Calculated properties

Compound & Space group & Case & Theory & Remark & Result \\
\hline
CH$_{3}$C(O)$_{2}$CHC(CH$_{3}$)O adsorbed on the Mo (321) facet & - & - & rev-vdW-DF2 & this method missed its lab check; some starts fell apart, so it may be short-lived & formation energy taking CH$_{4}$(g), H$_{2}$O(g) and H$_{2}$(g) as reference states 1.38 eV \\
Al(CH3)3 adsorbed on Al-terminated θ-CuAl2(001) precovered with 15.7 Al per nm² & - & 1.46 nm² cell & optB88-vdW//rev-vdW-DF2 & the same calculation in rev-vdW-DF2 missed its lab check on clean surfaces; the surface itself rearranges; an adsorbed state may be short-lived & energy of adsorption (negative = exothermic) -0.95 eV; shift in adsorption energy vs. the clean surface (positive if weaker) 0.08 eV \\
amorphous InGaZnO4 of low density (4.75 g/cm³) & - & O atom (bonded to 2 Ga and 1 Zn; 3.56 Å from the defect) at interstitial H (charge -1; as a hydroxyl; nearest metals Ga at 2.4 Å, Zn at 2.7 Å, In at 2.7 Å, In at 2.9 Å and Ga at 2.9 Å) & r2SCAN & not checked against measurements; a learned potential made the glass; it may ionize in a larger cell; metals trap two of the electrons, and in HSE06 such forms are almost never as stable as charge +1; without the cell's charged background, about 0.2 eV higher per unit of positive charge; with the core hole its sign may differ & initial-state chemical shift of the O 1s binding energy from its mean in the defect-free film 0.32 eV; ΔE$_{B}$(O 1s, initial state) with respect to the same site in the defect-free cell -0.17 eV \\
amorphous In-Ga-Zn oxide (In:Ga:Zn = 10:1:1) & - & In atom (bonded to 6 O; to 5 O without the defect; 3.08 Å from the defect) at interstitial H (charge +1; as a hydroxyl; nearest metals In at 2.5 Å, In at 2.6 Å, Zn at 2.8 Å, In at 3.1 Å and Ga at 3.3 Å) & LAK on r²SCAN geometries & such values missed their lab check, which had only other elements; a learned potential made the glass; the sign means little, as η is near 1 & quadrupole coupling constant C_Q of ¹¹⁵In 233 MHz \\
gas-phase reaction Mg(NMe2)2 → MgH(NMe2) + MeN=CH2 & - & - & CCSD(T)//PBE0-D3(BJ) & not checked against measurements & 298 K reaction enthalpy 132.4 kJ/mol \\
Al$_{2}$O$_{3}$ on SiO$_{2}$ (both amorphous) & - & O atom (bonded to 1 H at 0.97 Å, 1 Si at 1.74 Å and 1 Al at 1.82 Å; bonded to the added H; 1.2 Å into the amorphous SiO2 from the interface) at interstitial H (charge +1; 1.9 Å into the amorphous SiO2 from the interface) in a stack & r²SCAN ΔSCF on HSE06 geometries & atoms' shifts narrowly missed their lab check; one small model of the interface; includes this model's interface dipole & O 1s core-electron binding energy shift (ΔCEBE), zeroed at the interior average of the amorphous Al$_{2}$O$_{3}$ film without the defect 4.01 eV \\
W & Im-3m & free-standing 0.67 nm thick (110) film, 3 atomic layers, with 7 O atoms/nm² adsorbed in an ordered layer on the top face, 300 K, current along [001] & PBEsol on rescaled r²SCAN geometries & not checked against measurements & ballistic conductance per unit width at E − E$_{F}$ = -0.2 eV 8.37 G₀/nm; ballistic conductance per unit width at E − E$_{F}$ = -0.1 eV 7.93 G₀/nm; ballistic conductance per unit width at E − E$_{F}$ = +0.1 eV 8.26 G₀/nm; ballistic conductance per unit width at E − E$_{F}$ = +0.2 eV 8.44 G₀/nm \\
amorphous In-Ga-Zn oxide (In:Ga:Zn = 1:4:1) & - & Ga atom (neighbours O at 1.81, 1.83, 1.83 and 1.86 Å; nearest metal Zn at 3.07 Å; 4.37 Å from the defect) at an O vacancy (charge +1; the missing O was bonded to 2 Ga and 1 Zn; nearest metals Zn at 1.8 Å, Ga at 1.8 Å, Ga at 2.3 Å, Zn at 3.5 Å and In at 3.6 Å) & HSE06 on r²SCAN geometries & not checked against measurements; a learned potential made the glass; this method's Ga and In couplings were 30 to 70% too small in two measured radicals; the isotropic part lacks core polarization; this form is never the stable one in HSE06 & ⁶⁹Ga isotropic hyperfine coupling constant 52.4 MHz; ⁶⁹Ga principal HFCC (smallest in magnitude) 49.5 MHz; ⁶⁹Ga HFC tensor principal value of intermediate magnitude 49.8 MHz; ⁶⁹Ga hyperfine tensor eigenvalue of greatest magnitude 57.9 MHz \\
($\bar{1}$11) facet of monoclinic HfO$_{2}$ hydroxylated to 2.3 terminal and 2.3 bridging OH sites per nm² & - & band of the bend of CH bonded to two C (mixed with the C-C stretch of CH bonded to two C; the highest in wavenumber of 9 such; one mode per cell) at the reacting site after the step OH* + aniline → NHPh* + H2O, slab model with a cell area of 1.3 nm² & rev-vdW-DF2 & not checked against measurements; the product may have lower forms & surface-normal component of the infrared intensity per cell 15 km/mol \\
sapphire (Al$_{2}$O$_{3}$) & - & fluorine at the oxygen position next to an interstitial hydrogen atom, charge state -2 & r2SCAN & leaves out electrons in basins with no nucleus & q$_{Bader}$(O) for one atom 3.5 Å from the defect center -1.68 e; q$_{Bader}$(O) for one atom 3.8 Å from the defect center -1.65 e \\
the aqueous cleavage of the Si-N bond of Si(OH)3-NH2 (a cluster model of silicon nitride) by H3PO4 & - & 1 further explicit water, etchant at 1 mol/L, associative path & ωB97M-V/C-PCM//B3LYP-D4 & this method missed its lab check; the change with temperature is unreliable; ωB97M-V's Si-N barriers are far below those from measured etch rates & log10(k$_{Eyring}$/s⁻¹) per bond at 80 °C with 1 mol/L etchant 10.4; log10(k$_{Eyring}$/s⁻¹) per bond at 160 °C with 1 mol/L etchant 10.0 \\
amorphous InGaZnO_x (In/Ga/Zn molar ratio 2/1/2) & - & Ga atom (bonded to 4 O; to 5 O without the defect; 3.93 Å from the defect) at an O vacancy (charge 0; the missing O was bonded to 1 In and 2 Ga; nearest metals Ga at 1.2 Å, In at 1.9 Å, Ga at 2.1 Å, Ga at 3.3 Å and Zn at 3.4 Å) & LAK on r²SCAN geometries & such values missed their lab check; a learned potential made the glass; it may ionize in a larger cell & C_Q(⁷¹Ga) 22.4 MHz \\
the Σ51 (117)[1-10] symmetric tilt grain boundary in rock-salt TiN & - & - & RPBE & not checked against measurements & grain boundary energy 1.902 J m-2 \\
the gas-phase dissociation Si(OMe)2(OtBu) → Si(OMe)2 + OtBu & - & - & r²SCAN-D4//ωB97X-D3(BJ) & not checked against measurements & D_0 2.99 eV \\
adsorption system of W(CO)$_{6}$ on hydroxylated TiO$_{2}$(001) (anatase), 4.7 terminal OH nm^-2 & - & molecular adsorption, coverage 0.78 nm⁻² & r²SCAN+rVV10 & the real surface's reconstruction is left out & net Bader charge of the adsorbate -0.01 e; ΔE$_{vac}$ on adsorption -0.08 eV \\
dissociative electron attachment to gas-phase In(O$_{2}$CH) giving O$_{2}$CH⁻ and In & - & - & r²SCAN-D4//ωB97X-D3(BJ) & not checked against measurements & thermochemical onset at 0 K 1.04 eV \\
atomic I adsorbate/NiAl(110) (mixed Al/Ni termination) & - & - & optB88-vdW//rev-vdW-DF2 & the same calculation in rev-vdW-DF2 missed its lab check on binding energies & adsorption free energy in the harmonic approximation at 200 °C and 10 Pa -1.69 eV; adsorption free energy in the harmonic approximation at 300 °C and 10 Pa -1.49 eV; adsorption free energy in the harmonic approximation at 400 °C and 10 Pa -1.29 eV \\
a-SiO$_{2}$ slab with 4.1 surface OH per nm² & - & MoF6 adsorbed on a full inhibitor layer of butylphosphonic acid (bound by BuPO3H2 + OH* → PC4H10O3* + H2O; 3.4 per nm²), less one molecule per cell,, 1.45 nm² periodic slab model & transition-state theory on r²SCAN+rVV10 & not checked against measurements; one patch of a glass that a learned potential made; the slab has a lower form; with estimated vibrations & Arrhenius E$_{des}$ for intact molecular desorption at 400 °C 1.02 eV; log10(ν$_{des}$ / s⁻¹) for desorption of the intact molecule at 400 °C 18.0; log10 k$_{des}$ (k$_{des}$ in s⁻¹) for desorption of the intact molecule at 250 °C 8.2; log10 k$_{des}$ (k$_{des}$ in s⁻¹) for desorption of the intact molecule at 400 °C 10.4; log10 k$_{des}$ (k$_{des}$ in s⁻¹) for desorption of the intact molecule at 550 °C 11.8 \\
zinc blende Ge$_{0.5}$Si$_{0.5}$ & - & interstitial nickel atom, ordered structure, neutral charge state & PBEsol & rough, as an atom is too loosely held to be harmonic & Ni–Si bond-stretching force constant (3 nearest Si neighbours) 3.8 eV/Å²; Ni–Ge bond-stretching force constant (3 nearest Ge neighbours) 3.1 eV/Å²; k$_{stretch}$(Ni–Si) for the 4th nearest Si -0.2 eV/Å² \\
amorphous Al2O3 on amorphous Si3N4 & - & model's 2 O atoms bonded to two Al in the amorphous Al2O3 in a stack & PBEsol on HSE06 geometries & atoms' shifts narrowly missed their lab check; one small model of the interface & mean initial-state O 1s binding energy shift relative to the average in the amorphous Al$_{2}$O$_{3}$ interior -1.40 eV; lowest initial-state shift ΔE$_{B}$ of the O 1s level relative to its mean in the interior of the amorphous Al$_{2}$O$_{3}$ -1.43 eV; maximum O 1s binding-energy shift in the initial-state approximation, referenced to the mean in the amorphous Al$_{2}$O$_{3}$ interior -1.37 eV \\
amorphous indium-zinc oxide (1:3 In:Zn) & - & O atom (bonded to 2 In and 2 Zn; 3.27 Å from the defect) at interstitial H (charge -1; as H on metal; nearest metals Zn at 1.7 Å, Zn at 1.7 Å, Zn at 2.9 Å, In at 2.9 Å and Zn at 3.1 Å) & r2SCAN & such values missed their lab check; a learned potential made the glass; usually not the lowest form at this charge & C_Q (e²qQ/h) of ¹⁷O 2.99 MHz; asymmetry parameter of the nuclear quadrupole interaction 0.18 \\
tetragonal polymorph of HfO$_{2}$ (P42/nmc) with tin replacing 6.25% of the host cations & - & zero external stress, random alloy modelled by one Hf$_{30}$Sn$_{2}$O$_{64}$ SQS & LDA & not checked against measurements & smallest of the three pseudocubic lattice parameters 5.006 Å; middle pseudocubic lattice parameter 5.009 Å; longest pseudocubic lattice constant 5.115 Å \\
amorphous Si3N4 & - & one Ne atom & transition-state theory on r²SCAN+rVV10 & not checked against measurements; a learned potential made the glass; uncertain by an order of magnitude or more; a real film may be far more permeable; in some cells the top is approximate, as no saddle converged & log₁₀[P/(mol m⁻¹ s⁻¹ Pa⁻¹)] for the dilute gas at 25 °C, 5-cell median -88.8; log₁₀[P/(mol m⁻¹ s⁻¹ Pa⁻¹)] for the dilute gas at 200 °C, 5-cell median -61.2; log₁₀[P/(mol m⁻¹ s⁻¹ Pa⁻¹)] for the dilute gas at 400 °C, 5-cell median -47.3; log₁₀[P/(mol m⁻¹ s⁻¹ Pa⁻¹)] for the dilute gas at 900 °C, 5-cell median -33.0 \\
Ru adatom on freestanding pristine h-BN monolayer, biaxially stretched by 6% & - & - & rev-vdW-DF2 on r²SCAN+rVV10 geometries & not checked against measurements & trans-sheet penetration energy barrier measured from the as-landed position 3.19 eV \\
amorphous InGaZnO_x (In/Ga/Zn molar ratio 2/1/1) & - & O atom (bonded to 2 In and 1 Ga; 3.93 Å from the defect) at interstitial H (charge -1; as a hydroxyl; nearest metals In at 2.7 Å, In at 2.8 Å, In at 2.9 Å, Ga at 2.9 Å and Ga at 2.9 Å) & HSE06 on r²SCAN geometries & such values missed their lab check; a learned potential made the glass; metals trap two of the electrons, and in HSE06 such forms are almost never as stable as charge +1; includes a lasting rearrangement of the glass & C_Q (e²qQ/h) of ¹⁷O 3.68 MHz \\
pseudomorphic Cu film on the bare TiC(100) surface & - & - & r²SCAN+rVV10 & - & ε$_{∥}$ vs. own fcc (100) (+ tensile, − compressive) 21.3 %; epitaxial strain relative to bcc (100) at the same volume per atom (positive = tensile) 8.1 % \\
the reaction MoO2Br* → MoO2* + Br* on Si-terminated tetragonal MoSi2(112) & - & - & harmonic transition-state theory on rev-vdW-DF2 & this method missed its lab check on barriers; the surface itself rearranges & log10 of the forward rate constant in s⁻¹ at 200 °C 10.4; log10 of the forward rate constant in s⁻¹ at 300 °C 10.7; log10 of the forward rate constant in s⁻¹ at 400 °C 11.0 \\
Sb in place of one Ir atom 2.2 Å below the stepped Ir(211) surface & - & - & BEEF-vdW on rescaled rev-vdW-DF2 geometries & the same calculation in rev-vdW-DF2 missed its lab check on pure metals & substitutional incorporation energy (Sb source: gaseous SbH$_{3}$ minus 3/2 H$_{2}$, Ir sink: crystalline Ir) -0.48 eV; E$_{segr}$ from a like site at 4.6 Å depth to this site (negative if exothermic) -0.41 eV \\
Si(100)-(2×1) slab with one OH at the same end of every dimer in a row and one H at the opposite end & - & O atom (in CH2O2; bonded to C, and to Si of the surface) of reacted HCOOH (inserted into a surface Si-Si bond), surface coverage 0.85 nm⁻² & PBEsol ΔSCF on r²SCAN+rVV10 geometries & not checked against measurements; other products may be lower & ΔBE(O 1s) vs. O bonded to C in HCOOH(g) -2.65 eV \\
the reaction CF3C(O)O* → CF2C(O)O* + F* on Ru(0001) & - & - & RPBE//rev-vdW-DF2 & - & forward barrier E$_{a}$,fwd, referenced to the adsorbed reactant 1.35 eV \\
monoclinic (P21/c) Hf0.5Zr0.5O2 with Ce on 6.25% of the cation sites & - & clamped to the polar phase's (111) plane at +2% biaxial strain, in its own lowest orientation, one quasi-random Hf15Zr15Ce2O64 cell & LDA & not checked against measurements & energy relative to the polar orthorhombic Pca2_1 film -7.6 meV per formula unit \\
dissociation of [Co(NH$_{3}$)$_{3}$(H$_{2}$O)$_{3}$]³⁺ into [Co(NH$_{3}$)$_{3}$(OH)(H$_{2}$O)$_{2}$]²⁺ and H⁺ in water & - & - & ωB97M-V/C-PCM//B3LYP-D4 with no outer waters and a literature proton hydration energy & the same calculation in ωB97M-V/SMD missed its lab check; a species may have a lower form & −log K$_{a}$ at 25 °C -6.6 \\